* trigonal Cs₂PtC₂ in No. 164: DFT-PBEsol effective mass of electrons 0.31 m_e
* rhombohedral ordered NaTa₀.₅Nb₀.₅O₃ in No. 146: MS2 effective mass of electrons 0.73 m_e
* tetragonal ordered In₀.₂₅Ga₀.₂₅Al₀.₅P in No. 115, SL with (m, n) = (1, 1): DFT-PBE (remark: doubtful) effective mass of electrons 0.19 m_e
* trigonal ordered Al₀.₅Ga₀.₅As in No. 156, SL with (m, n) = (2, 2): DFT-PBEsol effective mass of electrons 0.07 m_e
* monoclinic zinc metasilicate (ZnSiO₃) in No. 12: DFT-PBE effective mass of electrons 0.32 m_e
* trigonal ordered Sc₀.₅Al₀.₅BN₂ in No. 156, SL with (m, n) = (1, 1): DFT (LDA) effective mass of electrons 1.14 m_e
* cubic perovskite LaScO3 in Pm-3m: DFT-PBE effective mass of electrons 0.88 m_e
* BaSrTi2O6 in Pmma, 2 + 2 superlattice: DFT-PBE effective mass of electrons 0.57 m_e
* tetragonal ordered Cs₀.₅Rb₀.₅Br in No. 123, SL with (m, n) = (4, 4): DFT-r2SCAN (remark: doubtful: the result may have an error that comes from the set-up or the analysis) effective mass of electrons 0.41 m_e
* cubic barium titanium oxide in No. 221: PBE+U effective mass of electrons 0.63 m_e [measured: BaTiO3 (phase not stated): electron mass = 10 m_e (smallest effective mass, slightly oxygen-deficient)]